Calculated properties

At the r²SCAN+rVV10 level, the etch step (*O)3TiF + H2O(g) → (*O)2TiF(OH)···*OH (H2O adding across the Ti-O back bond; Ti in place of the reacting Si atom) on hydroxylated α-cristobalite SiO<sub>2</sub>(101) (4.9 OH/nm², single silanols) (periodic slab with a lateral area of 1.63 nm²) (remark: not checked against measurements) shows an adsorption energy before reaction (negative if bound) of -0.74 eV, a reaction energy (from the separated reactants to the product) of -0.23 eV and a reaction energy (from the separated reactants to the product, at the best site found) of -0.49 eV.

According to rev-vdW-DF2//r²SCAN+rVV10, the reaction Si3H8(g) → Si2H5* + SiH3* (dissociative adsorption) at the two atoms of one dimer (bare Si and bare Si) on otherwise H-passivated Si(001)-2×1 surface (2.36 nm² slab cell) (remark: not checked against measurements) has an adsorption energy before reaction (negative if bound) of -0.58 eV and a reaction energy (from the separated reactants to the product) of -2.60 eV.

According to RPBE//r²SCAN+rVV10, the reaction Si2H6(g) → SiH3* + SiH3* (dissociative adsorption; the two halves go to neighbouring atoms of two dimers in one row) at whichever two nearby dimer atoms give the lowest path (bare Ge and bare Ge) on clean Si(001)-2×1 terminated by a monolayer of Ge (2.36 nm² slab cell) (remark: not checked against measurements) has an adsorption energy before reaction (negative if bound) of 0.20 eV, a reaction energy (from the separated reactants to the product) of -0.83 eV and a reaction energy (from the separated reactants to the product, at the best site found) of -1.09 eV.